First-principles data

Q: What does AFQMC on cohesion (against r2SCAN) give for BeO [F-43m]?
A: The cohesive energy correction ΔE_coh from AFQMC is -0.14 eV per atom.

Q: What does AFQMC on cohesion (against r2SCAN) give for AlHSnSr [P3m1]?
A: The cohesive energy correction ΔE_coh from AFQMC is 0.01 eV per atom.

Q: What does AFQMC on cohesion (against r2SCAN+rVV10) give for K2S [Fm-3m]?
A: The cohesive energy correction ΔE_coh from AFQMC is -0.07 eV per atom.

Q: What does AFQMC on cohesion (against r2SCAN) give for half-Heusler LiPZn?
A: The cohesive energy correction ΔE_coh from AFQMC is 0.02 eV per atom.

Q: What does AFQMC on cohesion (against r2SCAN) give for Mg2O8P2Sr [P-3]?
A: The cohesive energy correction ΔE_coh from AFQMC is -0.04 eV per atom.

Task: estimate the AFQMC on cohesion (against r2SCAN) result for CaBe2N2 [I4/mcm].
Answer: cohesive energy correction ΔE_coh from AFQMC -0.16 eV per atom

Q: What does AFQMC on cohesion (against r2SCAN) give for SrSnN2 [I-42d]?
A: The cohesive energy correction ΔE_coh from AFQMC is 0.04 eV per atom.

Q: What does AFQMC on cohesion (against r2SCAN) give for As2BaO6 [P-31m]?
A: The cohesive energy correction ΔE_coh from AFQMC is 0.03 eV per atom.

Q: What does AFQMC on cohesion (against r2SCAN) give for Mg2N2Sr [P-3m1]?
A: The cohesive energy correction ΔE_coh from AFQMC is -0.06 eV per atom.

Q: What does AFQMC on cohesion (against r2SCAN) give for BaN2Sn [I-42d]?
A: The cohesive energy correction ΔE_coh from AFQMC is 0.03 eV per atom.